compound & space group & method & remark & result \\
\hline
trigonal PbSiCSn & P3m1, no. 156 & GGA-PBE & - & D_calc 6.696 g/cm^3; ⟨dNN⟩ 2.254 angstrom; lattice parameter a 3.485 angstrom; c-axis length 8.631 angstrom; average distance from the Pb site to its 4 nearest neighbors 3.328 angstrom \\
orthorhombic Sr2Si & Pnma, no. 62 & GGA-PBEsol & doubtful: the gap is so narrow that the bands may be inverted & mh* (harmonic average over directions) 0.188 m_e \\